{"compound": "triclinic CsH₂N", "space_group": "#1", "system": "Va_Cs⁰ defect, 52-atom host supercell, chemical potentials taken from the elemental phases", "method": "PBEsol", "formation energy E_f [eV]": 2.47}
{"compound": "tetragonal ordered LaIr₂Sn₁.₅Ge₀.₅", "space_group": "#115", "system": "Hᵢ⁰ defect, 30-atom host supercell, chemical potentials taken from the elemental phases", "method": "SevenNet-l3i5 (machine-learned potential)", "formation energy E_f [eV]": -0.27}